Computed values

interstitial-type H defect near the interface of an orthorhombic Hf$_{0.5}$Zr$_{0.5}$O$_2$(100) layer on non-crystalline SiO$_2$, depth of 6.4 Å in amorphous SiO$_2$ from interface 1, 1 O neighbor(s) in charge state +1, 1 Si neighbor(s) in charge state -1 / r2SCAN (remark: one site in one model; a metastable level in HSE06; the H stays a proton, with its electrons on the stack's own atoms; its depth differs with its charge; the same calculation in HSE06 missed its lab check) / position of the 0/-1 level above the valence-band top of orthorhombic Hf$_{0.5}$Zr$_{0.5}$O$_2$ 3.03 eV